DFT results

Formula & Symmetry & Method & Result \\
\hline
Pa5Zr & C2/m & r2SCAN & average QTAIM charge of Pa -0.10 e; average QTAIM charge of Zr 0.49 e \\
monoclinic GdScCl$_{6}$ & C2 & r2SCAN+rVV10 & μ$_{0M}$ 0.36 T \\